Computed values

At the SOGGA level, cubic Mg2AlNbO6 (space group #225) shows a lowest optical phonon at the zone centre (negative if imaginary) of -309.4 cm⁻¹, a mean electronic relative permittivity of 4.775, a long-wavelength refractive index (mean over directions) of 2.185 and a birefringence (extraordinary less ordinary index) of 0.000.

According to PBEsol, Ag3Al5 (space group P2/m) has a lowest optical phonon at the zone centre (negative if imaginary) of 76.07 cm⁻¹, an electron-phonon coupling constant λ of 0.389 and an electrons' mean free path at 300 K of 13.06 nm.